DFT results

[vdW-DF2] CoNiAl2 (P21), (001) slab, thickness t = 13.7 Å (remark: doubtful: it includes the strain energy of another functional's geometry): surface formation energy = 2.00 J m⁻²
[PBEsol+U] MoWO6 (P4mm): mean atomic volume = 13.9 Å^3/atom
[r²SCAN+rVV10] SnSb2Se2Te2 (R3m), Sb-site Pb (PbSb) (3-fold site), 12.5% Pb doping (remark: doubtful): cell length c = 41.23 angstrom
[PBE+D3(BJ)] 1T-HfSe2 (P-3m1), ultrathin sheet, 1 ML: cleaving energy = 0.43 J m⁻²
[MACE-MPA-0 (machine-learned potential)] MnCoGe2 (C2/m): G_VRH = 68.83 GPa, Young's modulus (Voigt–Reuss–Hill average) = 165.9 GPa, Poisson's ratio (Hill) = 0.205, aggregate compressional wave velocity V_P = 4.852 km s⁻¹, polycrystalline transverse sound velocity = 2.954 km s⁻¹, Debye temperature from elastic constants = 406.6 K
[DFT (PBEsol)] Ta2Nb2SSe7 (Cm): density of states within about 0.4 eV of the Fermi energy = 0.492 states/eV per atom
[DFT (PBE)] coesite (SiO2) (C2/c), B substituting for Si (site 2 of 2), 1 in 8: lattice parameter a = 7.168 angstrom, unit-cell edge length b = 12.40 angstrom, cell length c = 7.157 angstrom, average distance from the dopant site to its 4 nearest neighbors = 1.470 angstrom, per-atom volume change ΔV/V_0 = -3.467 %
[EAM (force field)] CoPt2Ni (Pmmm), (110) slab, thickness t = 4.3 Å (remark: doubtful): surface formation energy = 2.38 J m⁻²
[SevenNet-0 (machine-learned potential)] LiCuAgTeS3I (P1): G_VRH = 6.17 GPa, Young's modulus (Voigt–Reuss–Hill average) = 17.21 GPa, highest Γ-point phonon frequency of the simulation cell = 304.2 cm-1, ΔE_mix vs. Cm Li2CuTeS3I and Cm CuAg2TeS3I = 1.761 meV/atom
[PBE+D3(BJ)] WMoSe4 (C2/m), sheet, 2 layers: average nearest-neighbour interatomic distance = 2.533 angstrom, geometric thickness (center to center of the outermost atoms) = 9.760 angstrom, mean layer spacing = 6.396 angstrom
[PBE+D3(BJ)] Cd2AsBr (R3m): ΔH_f = -0.32 eV atom⁻¹
[DFT (PBEsol)] wurtzite SiGe (P63mc), (10-10) surface, 13.6 Å film, hydrogen-capped: calculated band-gap energy = 0.62 eV; vs measured: Si0.5Ge0.5 (alloy, amorphous): optical gap = 1.43 eV (film, hydrogenated a-Si,Ge:H, about 50 at.% Ge, magnetron sputtered, Tauc plot)
[r2SCAN meta-GGA] zinc-blende GaP, (110) slab, thickness t = 9.6 Å: average nearest-neighbour interatomic distance = 2.337 angstrom, film thickness measured between the outermost atomic centers = 8.097 angstrom, minimum interatomic distance = 2.314 angstrom
[DFT-LDA] Al2PAs (R3m), (11-20) slab, thickness t = 3.9 Å: E_vac − E_CBM = 3.97 eV
[r2SCAN meta-GGA] Cd5S2Se2Te (I-4m2) (remark: doubtful): reciprocal of the direction-averaged inverse hole effective mass = 0.293 m_0
[DFT-LDA] GaBNSb (R3m), (11-20) slab, thickness t = 3.5 Å: E_vac − E_CBM = 3.61 eV
[DFT-LDA] TiMoS2Se2 (P3m1), neutral Mo-on-Ti antisite, 24-atom cell: density of states within about 0.4 eV of the Fermi energy = 0.357 states/eV per atom
[DFT (PBEsol)] K5NaSb2O8 (P2), O-site N (NO) (site 2 of 4), 12.5% N doping: net μ_spin per cell = 1 μB
[PET-OMat-S (machine-learned potential)] FeCoB2 (Pmc21): mean atomic volume = 7.8 Å^3/atom
[PET-OMat-S (machine-learned potential)] YInScAlN4 (Cm): Debye temperature from elastic constants = 425.7 K
[DFT (PBEsol)] MnFe2Co2 (C2/m), (001) slab, thickness t = 13.3 Å: calculated band-gap energy = 0.00 eV
[DFT (PBE)] CaMg2Sb2 (P-3m1), (0001) slab, thickness t = 22.4 Å: calculated band-gap energy = 1.16 eV
[DFT (PBE)] SiGe3 (P-4m2): mean atomic volume = 23.0 Å^3/atom
[DFT (PBEsol)] PtPd2NiSiGe3 (Pm): ΔH_f = -0.50 eV atom⁻¹